DFT results

The reaction SiMe2(C2H4CF3)(NMe2) → C7H15F3NSi* + H* (by C-H scission, with the H going to the surface's N; SiMe2(C2H4CF3)(NMe2) = (dimethylamino)dimethyl(3,3,3-trifluoropropyl)silane) on pristine (100) surface of TiN (1.16 nm² surface unit cell) was studied in r²SCAN+rVV10 (remark: crowded by its periodic images), where its dTS(H–N) of the bond formed in the reaction equals 1.18 Å, its C–H separation at the saddle point for the bond that breaks equals 1.55 Å and its lower bound on the imaginary frequency of the transition state equals 590 1/cm. The reaction Mo(NtBu)2(NMe2)* + H2 → MoH(NtBu)(NHtBu)(NMe2)* on wurtzite CoO(0001) with 5.7 bridging OH per nm² (a model of cobalt's native oxide), carrying the product of O-H* + Mo(NtBu)2(NMe2)2 → O-Mo(NtBu)2(NMe2)* + HNMe2 (1.40 nm² cell) was studied in r²SCAN+rVV10 (remark: the reference surface relaxed to a lower form), where its dTS(H–N) of the bond formed in the reaction equals 1.34 Å, its dTS(Mo–H) of the bond formed in the reaction equals 1.87 Å, its interatomic H–H distance at the TS for a bond that breaks equals 1.09 Å and its lower bound on the imaginary frequency of the transition state equals 1195 1/cm.